Computed values

Sn$_3$Mg in I4/mmm, tetragonal | DFT-PBEsol | resistivity at 300 K: 18.8 μΩ cm